{"compound": "MoO2Cl2* → MoO2Cl* + Cl* on Mo(321)", "method": "rev-vdW-DF2", "remark": "this method missed its lab check; it probably has a faster way to split; no saddle, as the path falls straight to the products", "energy barrier of the proposed pathway from the adsorbed reactant [eV]": 0.20, "E_a,app along the proposed path (gas-phase reactant as reference) [eV]": -5.97}